crystal; case; method; remark; E_des(etch product) [eV]
fluorinated (-111) surface of monoclinic ZrO₂ with 18.0 F atoms per nm²; "reaction Zr(OCH3)2* + 2 F* → Zr vacancy + ZrF2(OCH3)2(g) at a top Zr atom (originally bonded to 6 F; already out on the surface, 6.4 Å from its lattice site), for a reconstructed variant of the surface, lateral cell area 1.33 nm²"; HSE06-D3(BJ)//r2SCAN+rVV10; "not checked against measurements; includes a rearrangement of the surface; the surface has many rebuilt forms, and lower ones may exist; the surface is metastable, as it has a lower form"; 2.95